Calculated properties

With optB88-vdW//rev-vdW-DF2, we obtain for Ru(cymene)(tmm) adsorbed on Ru(0001) precovered with 10.1 H per nm² (1.59 nm² cell, cymene: p-cymene, tmm: trimethylenemethane) (remark: the same calculation in rev-vdW-DF2 missed its lab check on clean surfaces; the search may have missed a lower arrangement of the layer) a weakening of adsorption relative to the clean surface (positive if weaker) of 0.39 eV.
With r²SCAN+rVV10, we obtain for tetragonal (P42/nmc) ZrO2 with Ga on 6.25% of the cation sites and compensating vacancies on 1.56% of the O sites (clamped to the polar phase's (001) plane at -1% biaxial strain, in its own lowest orientation, one quasi-random Zr30Ga2O63 cell) (remark: not checked against measurements) a computed bandgap energy (counting any defect levels) of 4.39 eV.
With CCSD(T)//ωB97X-D3(BJ), we obtain for the gas-phase dissociative electron attachment e⁻ + TiF4(C2H4) → TiF3(C2H4)⁻ + F (remark: not checked against measurements; some of this molecule's thresholds have a large triples correction) a 0 K thermochemical limit for the reaction of 3.26 eV.
With r²SCAN+rVV10, we obtain for the etch step *PH + HF(g) → F (on 1 Ga) + *PH-H (HF splitting its H-F bond; once the site has reacted with 1 HF) on GaP (110) surface, no adsorbates (1.25 nm² surface cell) a ΔZPE of activation from the adsorbed state of -0.08 eV, a ZPE correction to E$_{TS}$ (referenced to separated reactants) of -0.06 eV, a ΔZPE_ads (before reaction) of 0.02 eV and a ΔZPE of reaction (separated reactants → product) of 0.02 eV.
Calculations on C diffusion along the Σ13 (510)[001] symmetric tilt grain boundary in fcc Cu with r2SCAN (remark: this method missed its lab check) yield an E(substitutional C) − E(most stable C state there) of 0.70 eV and an energy of the C interstitial relative to the lowest-energy C configuration there of 0.00 eV.
Calculations on an interstitial Cr atom in amorphous hydrogenated silicon nitride, a-SiN:H, containing 20 at.% H (charge state +3, E$_F$ at midgap, averaged over the lowest-energy site of each cell) with r²SCAN+rVV10 on r²SCAN geometries (remark: not checked against measurements; the glass is a bond-switching model; the glass settled further in some cells; the guest binds to a flaw of the glass in some cells) yield a heat of solution relative to bulk Cr of 4.14 eV and a solution energy relative to an isolated Cr atom of 0.39 eV.
With HISS, we obtain for Si on Ga's site with added H near the interface of Al2O3 on GaN(0001) (in the GaN, 0.9 Å away from interface 1 with Al$_2$O$_3$, gallium face (0001)) (remark: one site in one model; the passivant doesn't stay bonded at the defect; not checked against measurements) a binding energy of H relative to a free H atom (positive if bound), charge state +1 before and after binding of -0.38 eV, a binding energy of H in the p-type limit (E$_F$ at the GaN VBM, free-atom reference, positive if bound) of 4.40 eV and an energy released on binding a free H atom with the Fermi level in the middle of the GaN band gap of 2.37 eV.
With PBEsol ΔSCF on r²SCAN+rVV10 geometries, we obtain for a Ru atom (bonded to 3 O of the surface) of the adsorbed product of the step O-H* + O-Ru(EtCp)* → (O)2Ru* + EtCpH (earlier: Ru(EtCp)(dmpd) binds at O-H and loses dmpd as Hdmpd; dmpd = 2,4-dimethylpentadienyl) on a-SiO$_2$ functionalized with OH at 4.1 groups/nm² (adsorbed at a surface density of 0.69 × 10¹⁴ per cm²) (remark: its lab check passed, but had no case like this; one small patch, and a learned potential made the glass; the surface is metastable, as it has a lower form; its calibration, in a metal, may not carry over; the product may have lower forms; less sure, as electrons probably drifted into a level that the hole pulls down; about the mean of a spin-split line; functionals disagree widely; less sure for a transition metal in a compound) a binding energy E$_b$ of the ruthenium 3d5/2 level with respect to the vacuum level of the surface without adsorbates (calibrated to one measured line) of 288.15 eV.
Calculations on an H atom (of a hydroxyl; nearest O at 0.990 and 2.58 Å; its O has Ga at 2.09 Å (which has 6 O), In at 2.14 Å (4 O), In at 2.26 Å (6 O); H at 1.44 Å) at two interstitial H from a split H2 (charge 0; as one H on metal and a hydroxyl; the metals nearest to either H are In at 1.8 Å, Ga at 2.6 Å, In at 2.7 Å, In at 2.7 Å and In at 2.8 Å) in amorphous indium-gallium oxide (2:1 In:Ga) with LAK on r²SCAN geometries (remark: such values missed their lab check, which had only other elements; a learned potential made the glass) yield a C_Q(²H) of 0.223 MHz and a η (EFG) of 0.02.
With r²SCAN molecular dynamics, we obtain for the recoil ejection of WO from the surface of initially bare W(110), then modified (added O: 3.5 per nm²) (kick along the outward normal to the group WO as a whole with ligands that it shared with its neighbours, which has 10 W-W and 2 O-W bonds to the surface and whose W lies 1.15 Å below the highest atom, 0.85 nm² cell at 0 K, one trajectory after a recoil of 11.77 eV) a ΔE$_{pot}$(t = 195.16 fs) of 10.27 eV, a ΔE$_{pot}$(t = 267.15 fs) of 10.60 eV and a ΔE$_{pot}$(t = 363.15 fs) of 10.44 eV.
With PBEsol on HSE06 geometries, we obtain for the Y–H complex (Y$_{Hf}$–H$_{i}$) in zircon-type HfSiO$_4$ (charge -1, spin 1/2, about C1 symmetry, nucleus: Y with 8 O at 2.22 to 2.41 Å and 1 H at 2.71 Å, part of the defect, 2.71 Å from the atom with the most spin) (remark: this charge is never the stable one) a spin density integrated over the atom's Voronoi cell of -0.003 electrons.
With r²SCAN+rVV10, we obtain for a loss peak (mostly the bend of OH bonded to Hf and In) in the infrared difference spectrum (after less before, reacting groups only, field normal to the surface, 20 cm-1 line width) of the step O-HfCl3* + H2O → O-HfCl2(OH)* + HCl (earlier: HfCl4 binds at O-H and loses Cl as HCl) on InGaZnO$_4$ (amorphous, surface OH: 6.9 nm⁻²) (cell area 1.2 nm²) (remark: not checked against measurements; one small patch, and a learned potential made the glass; other bonds also changed, which the equation doesn't show; the product may have lower forms) an equivalent single-line IR intensity of the bleach (peak-height basis, per cell) of 15 km/mol.